Relaxed structures from a DFT study of interstitial H near the interface of SiO2 on 4H-SiC(11-20)

They can include metastable forms and reference structures, such as a clean host or a free molecule. Learned potentials proposed many of the starting structures, and made any amorphous part.

A periodic cell (C160H9O114Si212, charge -1), relaxed in HSE06:
495
Lattice="10.6618 10.0772 0 -10.6618 10.0772 0 0.455 0.5969 26.1351" pbc="T T T"
C -2.558 12.19 0.543
C 8.104 12.191 0.543
C -4.246 9.518 0.624
C 6.416 9.519 0.621
Si -7.861 10.227 0.635
Si 2.8 10.226 0.633
C -7.836 12.151 0.598
C 2.827 12.151 0.593
Si 4.572 5.186 0.738
C -6.112 7.074 0.667
C 4.551 7.074 0.668
Si -4.319 7.619 0.677
Si 6.343 7.619 0.677
Si -2.545 10.285 0.733
Si 8.117 10.286 0.732
Si 4.571 15.263 0.737
Si 1.024 2.633 0.78
C 0.934 4.529 0.792
C -4.326 4.594 0.837
Si -0.74 5.35 0.805
C -0.611 7.219 0.753
C -9.583 9.512 0.761
C 1.078 9.511 0.758
Si 1.024 12.71 0.778
Si -4.331 12.802 0.786
Si 6.331 12.802 0.785
C 0.935 14.606 0.792
C -4.325 14.672 0.838
Si -0.739 15.428 0.804
C -0.611 17.297 0.752
Si 1.175 7.668 0.903
Si 1.175 17.746 0.904
Si 0.127 0.169 2.234
Si -1.642 2.727 2.151
C -3.39 7.105 2.231
C 7.272 7.106 2.232
Si -1.614 7.769 2.246
C -6.988 9.613 2.203
C 3.673 9.614 2.202
C -1.646 9.655 2.24
C 9.015 9.656 2.241
Si -5.213 10.223 2.171
Si 0.127 10.245 2.233
Si 5.448 10.222 2.17
Si -6.965 12.742 2.196
Si 3.697 12.741 2.194
Si -1.641 12.803 2.15
Si -1.614 17.847 2.246
C 0.119 2.053 2.269
C 3.684 4.548 2.251
C -1.635 4.618 2.282
Si -3.411 5.222 2.324
Si 1.912 5.159 2.301
Si -6.942 7.71 2.259
Si 3.72 7.71 2.259
C -5.201 12.11 2.268
C 0.119 12.129 2.268
C 5.46 12.11 2.267
C 3.684 14.625 2.251
C -1.634 14.695 2.282
Si 1.912 15.235 2.3
Si -3.411 15.3 2.325
C 1.985 7.029 2.382
C 1.985 17.106 2.382
C -4.305 9.614 3.73
C 6.356 9.614 3.729
C -7.869 12.133 3.744
C 2.792 12.133 3.743
C -2.529 12.163 3.726
C 8.132 12.163 3.727
Si 1.012 2.677 3.802
C -4.313 4.569 3.821
C 1.017 4.559 3.825
Si -0.75 5.211 3.817
Si 4.578 5.197 3.791
C -6.048 7.096 3.779
C -0.744 7.112 3.789
C 4.614 7.097 3.78
Si -4.281 7.729 3.773
Si 1.037 7.716 3.832
Si 6.38 7.73 3.774
C -9.634 9.607 3.769
C 1.028 9.606 3.768
Si -7.862 10.242 3.755
Si 2.8 10.241 3.755
Si -2.535 10.27 3.768
Si 8.126 10.27 3.768
Si -4.312 12.757 3.791
Si 1.012 12.754 3.801
Si 6.35 12.756 3.791
C -4.313 14.647 3.822
C 1.017 14.635 3.825
Si -0.75 15.288 3.817
Si 4.578 15.274 3.79
C -0.744 17.19 3.789
Si 1.037 17.794 3.832
Si 0.132 0.166 5.313
C 0.127 2.056 5.328
Si -1.646 2.691 5.298
C -1.643 4.578 5.335
C 3.688 4.571 5.318
Si -3.418 5.205 5.343
Si 1.914 5.2 5.347
C -3.406 7.102 5.312
C 7.255 7.102 5.313
Si -6.961 7.721 5.312
Si -1.636 7.731 5.322
Si 3.701 7.721 5.314
C -6.973 9.61 5.293
C -1.648 9.623 5.302
C 3.688 9.61 5.294
C 9.013 9.623 5.303
Si -5.198 10.242 5.289
Si 0.133 10.242 5.313
Si 5.463 10.241 5.29
C -5.2 12.134 5.318
C 0.127 12.133 5.327
C 5.462 12.134 5.318
Si -6.978 12.758 5.297
Si -1.646 12.768 5.297
Si 3.684 12.757 5.296
C 3.687 14.647 5.32
C -1.643 14.655 5.335
Si -3.419 15.283 5.344
Si 1.914 15.278 5.344
Si -1.637 17.809 5.322
C 1.924 7.096 5.351
C 1.924 17.173 5.351
C -6.074 7.097 6.84
C 4.587 7.099 6.842
Si -4.301 7.725 6.845
Si 6.36 7.725 6.848
C -9.641 9.613 6.848
C -4.311 9.614 6.83
C 1.02 9.614 6.849
C 6.351 9.614 6.831
Si -7.864 10.243 6.838
Si -2.535 10.248 6.843
Si 2.798 10.242 6.84
Si 8.126 10.248 6.844
C -7.868 12.136 6.831
C -2.538 12.142 6.836
C 2.793 12.136 6.831
C 8.124 12.141 6.837
Si 1.017 2.686 6.867
C -4.309 4.573 6.867
C 1.024 4.573 6.872
Si -0.749 5.207 6.866
Si 4.578 5.203 6.856
C -0.745 7.104 6.852
Si 1.032 7.724 6.874
Si -4.315 12.763 6.859
Si 1.016 12.761 6.864
Si 6.348 12.761 6.858
C 1.023 14.649 6.871
C -4.308 14.651 6.867
Si -0.751 15.285 6.865
Si 4.58 15.28 6.856
C -0.745 17.181 6.853
Si 1.03 17.803 6.871
C 0.125 2.064 8.402
Si -1.648 2.689 8.385
C -1.641 4.577 8.389
C 3.69 4.572 8.379
Si -3.414 5.206 8.397
Si 1.914 5.203 8.416
C -3.41 7.101 8.376
C 1.921 7.102 8.398
C 7.252 7.102 8.378
Si -6.966 7.722 8.374
Si -1.635 7.727 8.388
Si 3.696 7.72 8.381
C -6.977 9.609 8.371
C -1.648 9.617 8.376
C 3.684 9.611 8.374
C 9.014 9.617 8.377
Si -5.203 10.245 8.376
Si 0.128 10.249 8.39
Si 5.458 10.243 8.378
C -5.205 12.138 8.39
C 0.124 12.142 8.401
C 5.456 12.138 8.39
Si -6.983 12.761 8.376
Si -1.651 12.766 8.385
Si 3.679 12.76 8.374
C 3.688 14.649 8.386
C -1.64 14.654 8.388
Si -3.415 15.284 8.399
Si 1.914 15.282 8.403
C 1.922 17.177 8.395
Si -1.637 17.805 8.388
Si 0.128 20.326 8.39
C -4.308 4.575 9.926
C 1.036 4.582 9.948
Si -0.734 5.206 9.922
Si 4.585 5.193 9.922
C -6.069 7.095 9.893
C -0.739 7.104 9.913
C 4.593 7.093 9.898
Si -4.295 7.726 9.91
Si 1.033 7.73 9.933
Si 6.364 7.724 9.916
C -9.649 9.613 9.922
C -4.316 9.614 9.909
C 1.011 9.625 9.925
C 6.344 9.617 9.912
Si -7.874 10.239 9.911
Si -2.54 10.247 9.914
Si 2.789 10.242 9.916
Si 8.12 10.246 9.914
C -7.879 12.124 9.893
C -2.544 12.141 9.917
C 2.784 12.136 9.897
C 8.115 12.14 9.917
Si -4.321 12.765 9.937
Si 1.01 12.767 9.947
Si 6.342 12.764 9.934
C -4.298 14.652 9.926
C 1.026 14.654 9.938
Si -0.75 15.285 9.922
Si 4.583 15.28 9.921
C -0.738 17.179 9.915
Si 1.032 17.803 9.927
Si 1.015 2.698 9.951
C 3.711 4.526 11.415
C -1.642 4.577 11.436
C -3.381 7.103 11.432
C 7.282 7.107 11.436
Si -6.957 7.713 11.422
Si 3.707 7.714 11.436
C -6.984 9.599 11.445
C -1.656 9.623 11.444
C 3.678 9.61 11.449
C 9.005 9.62 11.444
Si -5.219 10.25 11.448
Si -6.991 12.75 11.423
Si 3.667 12.758 11.428
C -1.637 14.658 11.448
C 0.106 2.065 11.495
Si -1.658 2.691 11.454
Si -3.407 5.207 11.455
Si 1.96 5.216 11.532
C 1.926 7.116 11.452
Si -1.608 7.733 11.452
Si 0.118 10.262 11.469
Si 5.441 10.255 11.451
C -5.216 12.134 11.472
C 5.444 12.148 11.474
C 0.106 12.162 11.503
Si -1.666 12.772 11.458
C 3.694 14.64 11.453
Si -3.426 15.284 11.475
Si 1.928 15.287 11.471
C 1.931 17.179 11.452
Si -1.614 17.81 11.452
Si 0.118 20.331 11.462
Si -0.724 5.218 12.95
C -6.009 7.034 12.887
C 4.672 7.072 12.903
Si -4.275 7.738 12.943
Si 6.39 7.753 12.95
C -7.928 12.108 12.905
C 2.73 12.119 12.903
Si 1.005 2.712 13.048
C -4.283 4.574 13.011
C 1.014 4.569 13.014
Si 4.48 5.188 13.021
C -0.708 7.11 12.986
Si 1.078 7.754 13.014
C -4.356 9.623 12.974
C 0.994 9.634 13.002
C 6.311 9.645 12.98
Si -7.898 10.234 12.98
Si -2.581 10.231 12.976
Si 2.765 10.238 12.986
Si 8.086 10.234 12.977
C -2.586 12.129 12.984
C 8.088 12.13 12.989
Si -4.347 12.783 13.031
Si 6.334 12.77 13.029
C -4.32 14.663 13.01
C 1.076 14.702 13.039
Si 4.599 15.237 12.995
Si -0.72 15.309 12.96
C -0.708 17.191 12.992
Si 1.072 17.821 13.001
C 0.998 19.694 12.996
H 2.869 5.819 13.072
Si 1.012 12.805 13.053
Si -1.678 2.741 14.435
Si -6.801 7.682 14.383
Si 3.854 7.71 14.396
Si -7.092 12.659 14.44
Si 3.57 12.677 14.422
Si -1.694 12.818 14.428
C -1.63 4.618 14.467
Si -3.37 5.305 14.49
Si 2.055 5.358 14.459
C -3.397 7.165 14.492
C 7.261 7.166 14.497
Si -1.634 7.702 14.508
C -6.946 9.52 14.473
C -1.675 9.56 14.452
C 3.718 9.555 14.49
C 8.988 9.557 14.453
Si 0.029 10.233 14.501
Si 10.695 10.216 14.497
C -1.637 14.696 14.465
Si -3.404 15.379 14.477
C 2.077 17.284 14.519
Si -1.644 17.778 14.515
C 0.06 2.03 14.583
C 3.753 4.443 14.633
C 2.063 7.27 14.55
Si -5.215 10.22 14.56
Si 5.449 10.237 14.569
C -5.295 12.106 14.561
C 0.053 12.13 14.579
C 5.36 12.133 14.555
C 3.721 14.581 14.576
Si 1.988 15.407 14.583
H -2.171 9.931 15.355
H 8.496 9.936 15.355
H -7.778 12.094 15.62
H 2.879 12.171 15.623
O 1 5.088 15.722
O -5.903 7.267 15.72
O 4.758 7.306 15.739
O -4.237 5.024 15.849
O -0.951 6.935 15.828
O -7.6 9.472 15.783
O -4.464 9.466 15.817
O 3.055 9.532 15.795
O 6.215 9.487 15.82
O 0.956 15.143 15.809
O -0.958 17.006 15.838
O 0.562 19.539 15.847
Si -0.586 5.331 15.863
O 0.555 9.521 15.871
O -5.133 12.73 15.864
O 5.478 12.783 15.851
O -4.23 15.079 15.854
Si -0.652 15.397 15.892
Si 1.785 18.486 15.942
O 0.355 2.43 15.966
Si -4.368 7.824 15.957
Si 6.295 7.84 15.96
Si 1.778 8.459 15.957
O -2.203 12.422 15.955
O 8.473 12.442 15.967
O 0.335 12.528 15.966
Si -5.653 14.308 15.989
Si 4.987 14.368 15.972
Si -0.941 2.839 16.919
Si -0.973 12.898 16.922
O -0.991 4.455 17.184
O -1.057 14.514 17.202
O 1.666 17.7 17.34
O 4.395 4.561 17.437
O -3.741 7.509 17.427
O 6.942 7.515 17.421
O 1.666 7.677 17.359
O 4.357 14.682 17.415
O -0.95 2.115 18.331
O -0.971 12.17 18.331
Si -3.517 8.136 18.913
Si 7.165 8.126 18.911
Si 1.724 17.874 18.937
Si 1.718 7.823 18.954
O -2.073 8.879 18.988
O 8.602 8.885 18.984
Si -6.101 14.348 18.997
Si 4.545 14.361 18.974
O -7.364 8.037 19.226
O 5.853 9.045 19.165
O -4.823 9.07 19.158
O 3.291 8.053 19.263
O -6.592 12.865 19.324
O 3.979 12.904 19.289
O 0.621 18.991 19.347
O 0.613 8.939 19.368
O -4.551 14.45 19.412
O 6.105 14.396 19.36
O 3.735 10.451 19.625
O -6.99 10.425 19.651
O 1.381 6.498 19.832
O 1.393 16.552 19.824
Si -1.329 2.141 19.891
O 3.699 5.296 19.871
Si -6.272 9.027 19.865
Si 4.406 9.034 19.873
Si -1.344 12.216 19.894
O 3.742 15.41 19.876
Si -0.845 9.228 20.006
Si -0.828 19.304 19.997
O -3.49 7.091 20.14
O 7.215 7.079 20.135
O -2.89 12.57 20.137
O 7.781 12.554 20.131
O 1.738 2.053 20.263
Si -7.345 11.831 20.27
Si 3.307 11.831 20.254
O 1.716 12.061 20.273
O 9.701 10.763 20.434
O -0.998 10.761 20.451
Si 6.88 13.781 20.639
O -0.489 3.222 20.74
O -0.483 13.293 20.729
Si -3.78 13.795 20.671
Si 2.448 5.727 20.783
Si 2.464 15.789 20.778
Si 0.993 3.018 21.32
O -2.931 4.883 21.32
Si 0.995 13.065 21.312
O 1.718 4.45 21.431
O -0.94 8.44 21.404
O -6.077 8.651 21.423
O 4.596 8.678 21.437
O 1.755 14.484 21.391
O -2.915 14.959 21.361
O -0.927 18.525 21.401
Si -3.495 6.365 21.581
Si -3.478 16.448 21.585
O -6.925 11.862 21.826
O 3.736 11.874 21.808
O -4.825 13.316 21.781
O 5.834 13.314 21.755
O 3.028 6.631 22.001
O 3.016 16.69 22.011
O -5.007 6.371 22.171
O 5.664 6.388 22.155
Si -6.262 7.37 22.389
Si 4.41 7.385 22.386
O -2.556 7.018 22.721
Si -5.646 12.289 22.691
Si 5.015 12.297 22.677
O -2.547 17.109 22.725
O 1.018 2.329 22.796
Si -1.675 8.364 22.829
O 1.013 12.401 22.797
Si -1.666 18.454 22.825
O -4.751 11.007 23.022
O 5.91 11.016 23.018
O -2.669 9.584 23.161
O 7.998 9.596 23.153
O -6.274 7.885 23.917
O 4.397 7.883 23.92
O -0.535 8.279 23.982
Si -3.46 10.744 23.955
Si 7.2 10.75 23.95
O -2.573 12.102 23.965
O 8.088 12.107 23.963
O 4.539 12.998 24.04
O -0.528 18.367 23.979
O -0.615 3.775 24.079
O -6.122 12.986 24.055
O -0.618 13.85 24.078
Si 0.865 3.141 24.181
Si 0.862 13.217 24.18
O 2.23 4.024 24.368
O 2.227 14.101 24.364
O -3.062 4.558 24.465
O -3.063 14.633 24.467
Si -2.009 3.306 24.78
Si -2.011 13.38 24.78
Si 3.643 3.665 25.144
Si 3.643 13.743 25.138
Si -6.705 8.344 25.392
Si 3.959 8.343 25.392
Si -0.361 8.974 25.423
O -4.177 10.473 25.41
O 6.486 10.473 25.405
Si -0.359 19.054 25.424
Si -2.891 5.788 25.534
O -3.213 7.406 25.486
O 7.449 7.406 25.487
O -6.792 9.98 25.498
O 3.871 9.979 25.497
O -1.514 10.106 25.548
O 9.149 10.108 25.549
Si -2.89 15.864 25.535
O 0.771 2.45 25.646
O 4.322 5.089 25.555
O 0.964 9.949 25.552
O 0.769 12.527 25.645
O 4.321 15.167 25.554
O 0.966 20.028 25.554
O -1.284 5.643 25.707
O 2.472 7.74 25.72
O -1.283 15.721 25.706
O 2.47 17.818 25.721
H -4.645 12.966 25.753
H 6.016 12.967 25.751
H 1.913 5.526 26.057
H 1.914 15.603 26.057
